First-principles data

[r2SCAN] Sn7Ni2Nd3 (space group Cmmm), (151)-oriented surface, non-spin-polarized: E_vac − EF = 3.93 eV
[PBEsol] Ra2LaAsO6 (space group Fm-3m): volume per atom = 15.1 Å³/atom